Computed values

Compound & Case & Theory & Remark & Average length of the bonds undergoing the stretching vibration [Å] \\
\hline
α-cristobalite SiO2(101) with 4.9 single silanols per nm² & band of the Hf-N stretch of NH bonded to Hf and N (mixed with the motion of the slab's own bonds; one mode per cell) at the reacting site after the step O-HfCl3* + Me2NNH2 → O-HfCl2(NHNMe2)* + HCl (earlier: HfCl4 binds at O-H and loses Cl as HCl), 1.6 nm² cell & rev-vdW-DF2 & the product may have lower forms & 2.004 \\
β-Si3N4(0001) with NH2 and NH coverages of 6.0 and 6.0 nm⁻² & band of the N-H stretch of hydrogen-bonded NH2 bonded to Si (the lower in wavenumber of 2 such; one mode per cell) at the reacting site before the step N-H* + N-Hf(NH2)3* → (N)2Hf(NH2)2* + NH3 (earlier: HfCl4 binds at N-H and loses Cl as HCl, then NH3 replaces the grafted group's Cl with NH2, releasing HCl (three times)), 1.5 nm² cell & rev-vdW-DF2 & - & 1.037 \\